DFT results

When a neutral native Sc interstitial (Sc_i) in Sc3Pt2Sn3 (P31m) (24 atoms per supercell) is calculated with DFT (r2SCAN), the density of states within about 0.4 eV of the Fermi level is 0.453 states/eV per atom.
When the neutral S vacancy (V_S) (site 7 of 7) in Pb4Sn4S7Se (Pm) (32-atom cell, μ_i = μ_i(pure element)) is calculated with AM05 (remark: doubtful: it includes the strain energy of another functional's geometry), the formation energy is 2.02 eV.
We ran DFT (PBEsol) on Mg2AgPd3Zn2 (Fmmm) and found that its volume is 14.9 Å³/atom.
We ran MS2 on InAl4AsPSb3 (Cm) (remark: doubtful: it includes the strain energy of another functional's geometry) and found that its energy of mixing from InAl4As2Sb3 and InAl4P2Sb3 in the Cm structure is 0.423 meV/atom.
We ran DFT (r2SCAN) on a (110) film of SrMnZrN3 (about 9 Å thick (on the ordered crystal's own axes), with Ba for the outermost Sr) and found that its magnetic moment is 0.39 μB/atom.
When the neutral Mg vacancy (V_Mg) (site 2 of 3) in Mg3Cd2HgS6 (Cm) (36 atoms per supercell) is calculated with DD-RSH-CAM, the net spin moment of the cell is 2 μB and the largest spin moment on one atom is 0.417 μB.
We ran hybrid DFT (HSE06) on a (10-10) surface slab of RuZn2Si (roughly 10 angstroms thick, using the ordered phase's crystallographic axes) and found that its calculated band gap is 0.00 eV.
When SrMo8C9 (Cc) (middle pair) is calculated with r2SCAN-L, the density of states within about 0.4 eV of the Fermi level is 0.472 states/eV per atom.